Within harmonic transition-state theory on optB88-vdW//rev-vdW-DF2, the reaction Ru(PhEt)(chd)* → Ru(chd)* + PhEt* on Ru(0001) precovered with 0.6 PhEt per nm² (1.59 nm² cell, PhEt: ethylbenzene, chd: 1,3-cyclohexadiene) (remark: the same calculation in rev-vdW-DF2 missed its lab check on clean surfaces' barriers; any barrier to entering the layer is left out; DFT didn't follow the whole path; may be too fast, as any rise to the separated fragments isn't counted) is found to have a log10 of the reactive sticking probability at 300 °C, assuming no blocking by the layer of 0.0.

the reaction Mo(CH2CHCH2)Cp(CO)2* → Mo(CH2CHCH)Cp(CO)2* + H* on Mo(110) precovered with 1.1 (Cp) per nm² (1.75 nm² cell) was studied in harmonic transition-state theory on optB88-vdW//rev-vdW-DF2 (remark: the same calculation in rev-vdW-DF2 missed its lab check on clean surfaces' barriers; may be too fast, as any rise to the separated fragments isn't counted), where its log10 of the reactive sticking probability at 300 °C, assuming no blocking by the layer equals 0.0.